Simulation summary

Crystal; Case; Theory; Remark; Result
amorphous SiO2 surface with an OH density of 4.1 nm⁻²; "reaction O-H* + Ru(acac)3 → O-Ru(acac)2* + Hacac (Ru(acac)3 = tris(acetylacetonato)ruthenium) at a full inhibitor layer of acetic acid (bound by AcOH + OH* → C2H3O2* + H2O; 3.4 per nm²), 1.45 nm² surface unit cell, gas-phase pressure of 10 Pa"; transition-state theory on rev-vdW-DF2//r2SCAN+rVV10; "not checked against measurements; an unconfirmed saddle; crowded by its periodic images; one patch of a glass that a learned potential made; the slab has a lower form; with estimated vibrations"; "Arrhenius activation energy of the reaction from the adsorbed state (250 °C) 2.45 eV; log10 of the rate constant of the reaction from the adsorbed state in s⁻¹ (250 °C) -13.1"
amorphous HfO2 surface with an OH density of 6.7 nm⁻²; "reaction O-H* + HfCp(NMe2)3 → O-Hf(C5H5)(NMe2)2* + HNMe2 (HfCp(NMe2)3 = (cyclopentadienyl)tris(dimethylamido)hafnium) at a full inhibitor layer of butanoic acid (bound by nPrCOOH + OH* → C4H7O2* + H2O; 5.0 per nm²), less one molecule per cell,, 1.19 nm² surface unit cell, gas-phase pressure of 10 Pa"; transition-state theory on ωB97M-V//r2SCAN+rVV10; "not checked against measurements; a surface atom is drawn up, over an unknown barrier; an unconfirmed saddle; one patch of a glass that a learned potential made; with estimated vibrations"; "Arrhenius activation energy of the reaction from the adsorbed state (250 °C) 1.88 eV; log10 of the rate constant of the reaction from the adsorbed state in s⁻¹ (250 °C) -7.6; log10 of the reverse rate constant in s⁻¹ (250 °C) 6.9; log10 of the reaction probability per collision (250 °C) -16.6"
a-Si3N4 (4.3 NH2/nm², 4.3 NH/nm²) after the reaction N-H* + MoO2Br2 → N-MoO2Br* + HBr; reaction MoO2Br* + H2 → MoHO2* + HBr, 1.16 nm² surface unit cell, gas-phase pressure of 10 Pa; transition-state theory on ωB97M-V//r2SCAN+rVV10; "not checked against measurements; its edge-sharing tetrahedra may be unusually reactive; one patch of a glass that a learned potential made; the precursor's own reaction is doubtful; the slab has a lower form"; "Arrhenius activation energy of the reaction from the adsorbed state (250 °C) 1.23 eV; log10 of the rate constant of the reaction from the adsorbed state in s⁻¹ (250 °C) -1.9; log10 of the reaction probability per collision (250 °C) -14.4"
bare W(110); "reaction Ru(tmm)(CO)3 → C7H5O3Ru* + H* (by C-H scission; Ru(tmm)(CO)3 = tricarbonyl(trimethylenemethane)ruthenium) at a full inhibitor layer of pyridine (bound by pyridine → C5H4N* + ½ H2; 4.7 per nm²), less one molecule per cell,, 1.48 nm² cell, gas at 10 Pa"; transition-state theory on rev-vdW-DF2//r2SCAN+rVV10; "not checked against measurements; from a constrained structure, not a true saddle; the inhibitors move aside, over an unknown barrier; the top may be a constrained point on the way into the layer; with estimated vibrations"; "Arrhenius activation energy of the reaction from the adsorbed state (250 °C) 0.83 eV; log10 of the rate constant of the reaction from the adsorbed state in s⁻¹ (250 °C) 2.5; log10 of the reverse rate constant in s⁻¹ (250 °C) 1.9; log10 of the reaction probability per collision (250 °C) -9.7"